First-principles data

HSE run on Cd2Zn4S3Se3 (P3m1), +1% biaxial strain in the (10-10) plane finished: average volume per atom = 23.6 A^3/atom
PET-OMAD-S (machine-learned potential) run on TaPd2 (No. 139) finished: C11 = 233.2 GPa, C12 = 253.9 GPa, C13 = 143.6 GPa, C33 = 362.4 GPa, C44 = 84.60 GPa
PET-OMat-S (machine-learned potential) run on Sc3Ti2GaCo6 (Immm) finished: E_form = -0.39 eV per atom
r²SCAN run on hcp elemental silver (No. 194), +2% biaxial strain in (11-20), no Poisson relaxation (remark: without LO-TO splitting) finished: highest optical phonon frequency at Γ = 140 cm^-1
SOGGA11 run on Zr5Al (No. 65) (remark: doubtful: the average over energy may be far from the value at the Fermi level itself, and can even change the other way) finished: DOS within ~0.2 eV of EF = 1.140 states/eV per atom
PET-OMat-S (machine-learned potential) run on CoNi2InSb (No. 156) finished: average volume per atom = 15.7 A^3/atom
GGA-PBEsol run on Ta2V3CN4 (No. 156) finished: DOS within ~0.2 eV of EF = 0.416 states/eV per atom, GH = 232.0 GPa, E_VRH = 567.0 GPa, C11 = 620.7 GPa, C12 = 198.5 GPa, C13 = 144.2 GPa
MACE-MPA-0 (machine-learned potential) run on K2SnH6 (No. 225) finished: average volume per atom = 15.7 A^3/atom
HISS run on V2CSn MAX phase finished: calculated E_gap = 0.00 eV
GGA-PBEsol run on Mg3Zn4Te7 (R3m) finished: me* = 0.11 m0
HSE run on MgHfF6 (No. 148) (remark: doubtful) finished: reciprocal of the direction-averaged inverse hole effective mass = 3.319 m0
MS0 run on RbH2PO3S (No. 8) (remark: doubtful) finished: reciprocal of the direction-averaged inverse hole effective mass = 6.658 m0
HSE run on BaTiAs2S8 (No. 147) finished: me* = 1.26 m0
DFT-LDA run on BaZn2Si (No. 166) finished: DOS within ~0.2 eV of EF = 0.580 states/eV per atom, average vF = 5.109 10⁵ m/s
DFT-LDA run on TiAs2O6F2 (No. 147) finished: average volume per atom = 13.4 A^3/atom
BLYP run on GaSi5 (No. 187), using the GaAl5 cell parameters finished: DOS within ~0.2 eV of EF = 0.452 states/eV per atom